Ag1 Pd3 [Pm-3m, no. 221]
functional: EAM (force field)
bulk modulus B: 172 GPa

Ni3Sn2Sb2 [C2/m]
functional: MACE-MPA-0 (machine-learned potential)
bulk modulus B: 98 GPa

As1 Ga4 P3 [P-43m, no. 215]
functional: PET-OMAD-S (machine-learned potential)
bulk modulus B: 74 GPa

Sn2GeSiO8 [Imm2]
functional: MACE-MPA-0 (machine-learned potential)
bulk modulus B: 191 GPa

InAl4Sb5 [Imm2]
functional: PET-OMat-S (machine-learned potential)
bulk modulus B: 45 GPa

WMoSSe3 [Pmn21]
functional: r2SCAN+D3(BJ)
bulk modulus B: 54 GPa

In6 Sr1 Zr1 [P4/mmm, no. 123]
functional: MACE-MPA-0 (machine-learned potential)
bulk modulus B: 53 GPa

Au1 Co1 Sb4 [P2/m, no. 10]
functional: DFT-PBEsol
bulk modulus B: 97 GPa

Bi1 Cd1 Cl1 O2 [P21/m, no. 11]
functional: PBE+D3(BJ)
bulk modulus B: 46 GPa

Al1 Ga2 In1 Sb4 [Cm, no. 8]
functional: MACE-MPA-0 (machine-learned potential)
bulk modulus B: 47 GPa

Cd1 Ge3 S4 [R3m, no. 160]
functional: MACE-MPA-0 (machine-learned potential)
bulk modulus B: 20 GPa

B8 Sc1 Y3 [P6/mmm, no. 191]
functional: MACE-MPA-0 (machine-learned potential)
bulk modulus B: 167 GPa

C2 Hf1 Ta1 [P4/mmm, no. 123]
functional: DFT-PBEsol
bulk modulus B: 300 GPa

As1 In6 N5 [R3, no. 146]
functional: GFN1-xTB (tight binding)
bulk modulus B: 67 GPa

SnCSi22 [Amm2]
functional: GFN1-xTB (tight binding)
bulk modulus B: 88 GPa

Pt2S2SeTe [Cm]
functional: PET-OMat-S (machine-learned potential)
remark: doubtful: it relaxed to a cell whose proportions differ from the given one's by over 8%
bulk modulus B: 29 GPa